With r²SCAN, we obtain for LaMg2Pd in Cmcm, No. 63 a density of 5.13 g/cm³, an energy above competing phases of -29 meV/atom, a cohesive energy of 3.40 eV/atom and a states at Fermi level of 0.52 per eV per atom.